We ran r2SCAN+rVV10 on a single W adatom on Au(111) and found that its energy of the hcp hollow relative to the fcc hollow is 0.036 eV.

When a single Cu adatom on two layers of pseudomorphic Al on Ru(0001) is calculated with r2SCAN+rVV10 (remark: the added element's arrangement is assumed), the energy of the hcp hollow relative to the fcc hollow is -0.007 eV.

When Cu on Ir(111)-supported pseudomorphic bilayer Ru (one adatom) is calculated with r2SCAN+rVV10 (remark: the added element's arrangement is assumed), the energy of the hcp hollow relative to the fcc hollow is -0.042 eV.